AlPt2Mn [Cmmm, no. 65] was studied in r²SCAN (remark: not the ground state), where its compression modulus equals 193 GPa. Pb4GeSe2Te3 [I4mm, no. 107] was studied in PBEsol, where its computed min. direct gap equals 0.562 eV.